Nb8As5P2Se (space group P1, triclinic), short dopant–dopant distance by GGA-PBE → d_min(Se–Se) 3.385 Å